Computed values

compound, system, functional, remark, d(N–Zr) of the new bond in the product [Å]
F-terminated m-ZrO2(-111) (18.0 F nm⁻²), "ligand transfer F* + Ga(NMe2)3 → NMe2* + GaF(NMe2)2, which hands NMe2 to a top Zr atom (originally bonded to 5 F and 3 O), lateral cell area of 1.33 nm²", r²SCAN+rVV10, "the starting site has a lower form; the surface is metastable, as it has a lower form", 1.98